- Al(N(CH3)2)2F* → Al(N(CH3)2)F* + N(CH3)2* on the Al-terminated Al3Ti(110) surface: RPBE//rev-vdW-DF2 (remark: this method puts whole depositions too far uphill) ΔE_r (each adsorbed species calculated separately) 0.01 eV
- gas-phase dissociative electron attachment e⁻ + Mo(O)MeCl → MoMeCl⁻ + O: CCSD(T)//ωB97X-D3(BJ) (remark: not checked against measurements; some of this molecule's thresholds have a large triples correction) 0 K thermochemical threshold energy 5.21 eV
- Cu in Fm-3m, under uniaxial compression along [110], all other stress components relaxed: r2SCAN (remark: past the first instability in r2SCAN) length of the most stretched Cu–Cu bond at 20% compressive strain 2.582 Å, length of the most stretched Cu–Cu bond at 22% compressive strain 2.595 Å, length of the most stretched Cu–Cu bond at 24% compressive strain 2.595 Å, length of the most stretched Cu–Cu bond at 26% compressive strain 2.613 Å, length of the most stretched Cu–Cu bond at 28% compressive strain 2.613 Å, length of the most stretched Cu–Cu bond at 30% compressive strain 2.632 Å
- β-Si3N4(0001), surface coverage 6.0 NH2 nm⁻² and 6.0 NH nm⁻², reaction N-H* + SiMe(NMe2)3 → N-SiMe(NMe2)2* + HNMe2 (first ligand exchange), in-plane supercell area 1.50 nm²: ωB97M-V//r2SCAN+rVV10 with a CCSD(T) cluster correction (remark: not checked against measurements) reactant adsorption energy (negative if bound) -0.70 eV, energy of reaction between isolated reactants and isolated products -0.46 eV, E(adsorbed products) − E(separated reactants), before desorption -0.83 eV, ΔE_des of the gaseous product 0.37 eV
- perovskite SrTiO3 with 4 Sn for Ti in 8 formula units, one quasi-random cell, stress-free: PBEsol (remark: not checked against measurements) formation energy relative to 0.5 perovskite SrTiO3 + 0.5 perovskite SrSnO3 47.4 meV per formula unit
- Heusler Rh2CuSn in Fm-3m, grain-boundary-free, perfectly rough surfaces (p = 0), orientationally averaged: RPBE + a Boltzmann size-effect model (remark: not checked against measurements; its bulk resistivity comes from a calculation that missed its lab check) film resistivity ρ at t = 5 nm, T = 295 K 18.5 μΩ-cm, film resistivity ρ at t = 10 nm, T = 295 K 12.6 μΩ-cm, film resistivity ρ at t = 20 nm, T = 295 K 9.16 μΩ-cm, film resistivity ρ at t = 50 nm, T = 295 K 6.90 μΩ-cm
- hydroxylated α-Al2O3(0001), with 15.3 bridging OH per nm², C atom (in a molecule with no bond to the surface; bonded to 3 H and C; one of 2 alike) of intact adsorbed iPrOH, coverage 0.73 per nm²: HSE06 ΔSCF on r2SCAN+rVV10 geometries (remark: not checked against measurements) core-level C 1s binding-energy shift (relative to C bonded to 3 H and C in gaseous iPrOH) -0.95 eV
- CH3C(O)CHCCHC adsorbed on the Ir (111) facet: optB88-vdW//rev-vdW-DF2 (remark: the same calculation in rev-vdW-DF2 missed its lab check) reaction energy to form it from the gases CH4, H2O and H2 5.70 eV
- rhombohedral AlF3, ruthenium interstitial (Ru_i): r2SCAN with HSE06 band edges (remark: a lower state may be missing; less sure for a partly filled d or f shell; an unsure finite-size correction; the carriers may be the host's own; a charge may not be stable; the host's gap may be too narrow; the guest may have taken a host atom's site) (4+/3+) CTL above the VBM 0.87 eV, (4+/3+) CTL below the CBM 9.65 eV
- isolated system of one neutral sodium atom and one neutral barium atom, zero of energy at infinitely separated atoms, lowest electronic state obtained: scalar-relativistic PBE0 (remark: not checked against measurements) interatomic potential at 0.2 Å 10675.4 eV, interatomic potential at 0.25 Å 6580.8 eV, interatomic potential at 0.3 Å 4375.8 eV, interatomic potential at 0.35 Å 3034.6 eV, interatomic potential at 0.4 Å 2142.5 eV, interatomic potential at 0.45 Å 1549.5 eV
- an intermediate of the gas-phase reaction HN(CH3)2 + Si(OH)3(Si(OH)3) → SiH(OH)3 + Si(OH)3(N(CH3)2), singlet, whose only reacting bonds are the old H-N and the new Si-N; second reactant: a molecular model of an oxygen vacancy, which is an Si-Si bond; surface modeled: silica: PBE0-D3(BJ)//ωB97X-D3(BJ) (remark: not checked against measurements) relative enthalpy ΔH at 298 K (isolated reactants taken as zero) 21.9 kJ/mol
- dissociative attachment of a free electron to SeO2 (gas phase, products SeO⁻ and O): B2GP-PLYP-D3(BJ)//ωB97X-D3(BJ) (remark: not checked against measurements) 0 K thermochemical threshold energy 2.77 eV
- gaseous c-C4F6, name: hexafluorocyclobutene: ωB97M-V//ωB97X-D3(BJ) weight of C-centered 2p orbitals in the relaxed anion's excess-electron orbital 64 %, weight of F-centered 2p orbitals in the relaxed anion's excess-electron orbital 14 %, weight of C-centered 2s orbitals in the relaxed anion's excess-electron orbital 13 %, contribution from outside the free atoms' occupied shells to the extra electron's orbital in the optimised anion 9 %, √⟨r²⟩ of the excess-electron orbital at the anion's equilibrium structure 1.8 Å
- one Li atom on free-standing monolayer 1T-PtS2 with two S vacancies, one in each face and as close as they can be: RPBE on r2SCAN+rVV10 geometries (remark: not checked against measurements; the empty opening is metastable) cross-layer diffusion barrier starting at the landing site 1.44 eV
- a free-standing (011) film of 8 cation layers cut from polar orthorhombic (Pca21) ZrO2, polar axis c, with 1 × (OH⁻ added on the positive face and H⁺ added on the negative face) per 38 Å² cell: one-shot HSE06 on r2SCAN+rVV10 orbitals and geometries (remark: not checked against measurements; sensitive to the arrangement of H; the k-mesh can miss a band edge) ionization energy at the positive polar face 7.67 eV, IE of the P⁻ face 6.53 eV, EA of the positively polarized surface 2.66 eV, EA (negative polar face) 1.52 eV, calculated bandgap energy (counting any surface states) 5.01 eV
- parallel bilayer of CdI2-type ZnCl2 on H-MoTe2 midway between AbA BcA and AbA CaB stacking, stacking written from the bottom layer up, anion sites capitalized, lattice mismatch fully accommodated by strain: HSE06-D3(BJ) on r2SCAN+rVV10 geometries (remark: not checked against measurements) electrostatic potential jump from the vacuum below to the vacuum above 115.4 mV
- aqueous-phase reaction of OH⁻ with the hydrogen-terminated Si9 cluster of Si(100) that cleaves the Si(OH)-Si bond under the surface dimer, 3 extra explicit H2O, [etchant] = 1 M, associative pathway: LC-ωPBE-D3(BJ)/SMD//B3LYP-D4 (remark: this method missed its lab check) relative free energy of the product complex (PC) at 25 °C, with the sum of the isolated reactants set to zero -83.3 kJ/mol
- second transition state in the aqueous cleavage of the B-F bond of [B(OH)3-F]⁻ by water, 3 further explicit waters, in pure water, dissociative path; at this point: B-O forms: ωB97M-V/SMD//B3LYP-D4 partial charge on the central B from IAO population analysis 0.93 e, partial charge on the leaving fluorine from intrinsic atomic orbital analysis -0.70 e, WBI of the forming B–O bond 0.32
- non-crystalline In–Ga–Zn oxide with [In]:[Ga]:[Zn] = 4:1:1, O atom (bonded to 3 In and 1 Ga; 3.38 Å from the defect) at an O vacancy holding two H (charge 0; as two H on metals; the missing O was bonded to 3 In and 1 Zn; nearest metals In at 2.1 Å, In at 2.1 Å, In at 2.1 Å, In at 3.3 Å and In at 3.8 Å): LAK on r2SCAN geometries (remark: such values missed their lab check; a learned potential made the glass; includes a lasting rearrangement of the glass) ¹⁷O NMR quadrupolar coupling parameter C_Q -1.81 MHz
- gas-phase ion-pair formation e⁻ + Mg(OEt) → Mg⁺ + OEt⁻ + e⁻: PBE0-D3(BJ)//ωB97X-D3(BJ) (remark: not checked against measurements) 0 K thermochemical threshold energy 8.47 eV
- RuI3 adsorbate on Ru/Si-terminated RuSi(110) in the CsCl structure: rev-vdW-DF2 nearest-neighbour Ru_ads–Si_surf distance 2.31 Å, shortest Ru(adsorbate)–Ru(surface) bond length 2.85 Å, nearest-neighbour I_ads–Ru_surf distance 2.80 Å, r_max(Ru–I), adsorbate-internal bonds 2.80 Å
- bare Ru(0001) versus amorphous HfO2 with 6.7 OH per nm², initial uptake of tetrakis(dimethylamido)hafnium after the inhibitor butylphosphonic acid (100 Pa; a layer with a one-molecule gap in each cell wherever it stays), precursor at 10 Pa: transition-state theory on optB88-vdW//r2SCAN+rVV10 (no better than guessing on published processes) (remark: r2SCAN+rVV10 missed its lab check on sticking probabilities; first steps on ideal surfaces, not a film's selectivity; one patch of a glass that a learned potential made; the limits are for a further step that takes 1 s or no time; this approach missed its lab check on selectivity; uptake on HfO2 may be too high; uptake on Ru(0001) may be too low) lower limit of log10 of the uptake-rate ratio Ru(0001)/HfO2 at 150 °C -53.8, lower limit of log10 of the uptake-rate ratio Ru(0001)/HfO2 at 250 °C -45.2, upper limit of the log10 uptake-rate ratio Ru(0001)/HfO2 at 150 °C -10.5, upper limit of the log10 uptake-rate ratio Ru(0001)/HfO2 at 250 °C -10.2
- non-crystalline In–Ga–Zn oxide with [In]:[Ga]:[Zn] = 10:1:1, O atom (bonded to 3 In; 2.83 Å from the defect) at interstitial H (charge -1; as a hydroxyl; nearest metals In at 2.6 Å, In at 2.6 Å, In at 2.6 Å, In at 2.7 Å and In at 3.4 Å): r2SCAN (remark: not checked against measurements; a learned potential made the glass; it may ionize in a larger cell; metals trap two of the electrons, and in HSE06 such forms are almost never as stable as charge +1; without the cell's charged background, about 0.2 eV higher per unit of positive charge; with the core hole its sign may differ) initial-state O 1s core-level binding energy shift relative to the O average in the defect-free film -0.29 eV, O 1s binding energy shift in the initial-state approximation, relative to the same atom without the defect -0.40 eV
- oxidation of the Si–Si bond in the silicon cluster model Si(SiH3)(OH)F-SiH3 by HO2⁻ in aqueous solution, 3 extra explicit H2O, [etchant] = 1 M, multistep oxidation pathway: ωB97M-V/SMD//B3LYP-D4 (remark: this method missed its lab check) G(reactant complex) − G(separated reactants) at 25 °C -24.0 kJ/mol, Gibbs activation energy ΔG‡ of TS1 measured from the separate reactants (2 H transfers with formation of the Si-O bond, 25 °C) 17.4 kJ/mol, ΔG(separated reactants → intermediate adduct) at 25 °C -33.4 kJ/mol, relative Gibbs energy of TS2 at 25 °C (forming Si–O, breaking Si–Si and O–O, separated reactants = 0) -9.8 kJ/mol, relative free energy of the product complex (PC) at 25 °C, with the sum of the isolated reactants set to zero -568.1 kJ/mol